Calculated properties

According to DFT (PBE), Cd₂ZnS₃ (C2) has a harmonic mean of the directional hole effective masses of 0.335 mₑ.
At the r2SCAN meta-GGA level, a 2D sheet of W₃MoS₇Te (both in-plane lattice constants changed by +2.4%) shows a harmonic mean of the directional hole effective masses of 1.589 mₑ, an E(ε) − E(0) of 17.39 meV/atom and a mean in-plane stress (σxx + σyy)/2 (negative in compression) of 3.792 N/m.
At the r2SCAN+D3(BJ) level, AlBN₂ (Pmm2) (under 1 GPa) (remark: doubtful) shows a harmonic mean of the directional hole effective masses of 1.103 mₑ.
At the DFT (PBE) level, fluorite CaF₂ (under biaxial strain of -0.5% in the (001) plane) (remark: doubtful) shows a harmonic mean of the directional hole effective masses of 2.017 mₑ.
According to rev-vdW-DF2, Ge₂Ga₂O₅ (P3̄m1) (under 1 GPa) has a harmonic mean of the directional hole effective masses of 1.020 mₑ.
According to DFT (PBEsol), ScBN₂ (P3m1) (lattice parameters set to AlBN₂ values) has a harmonic mean of the directional hole effective masses of 0.574 mₑ.
According to SCAN, Cs₂SiF₆ (Fm3̄m) (lattice parameters set to Tl₂SiF₆ values) (remark: doubtful) has a harmonic mean of the directional hole effective masses of 6.801 mₑ.
At the PBE+D3(BJ) level, ordered ZnS₀.₂Se₀.₈ (R3m) (under biaxial strain of +1% in the (0001) plane, other dimensions fixed) shows a harmonic mean of the directional hole effective masses of 0.261 mₑ.
At the rVV10 level, ReAu2Cl6 (R-3) (remark: not the ground state; doubtful: the gap is so narrow that the bands may be inverted) shows a harmonic mean of the directional hole effective masses of 1.674 mₑ.
At the DFT (PBE) level, Cd₄Pb₂S₅Te (P3m1) shows a harmonic mean of the directional hole effective masses of 1.183 mₑ.
According to DFT (PBE), GaAlO3 (Pmn21) (remark: doubtful) has a harmonic mean of the directional hole effective masses of 2.788 mₑ.
At the DFT (PBEsol) level, Mg₂Zn₂STe₃ (Pm) (under biaxial strain of +1.6% in the (001) plane, other dimensions fixed) shows a harmonic mean of the directional hole effective masses of 0.288 mₑ, an E(ε) − E(0) of 4.030 meV/atom and an average in-plane stress (σxx + σyy)/2 (tensile > 0) of 1.478 GPa.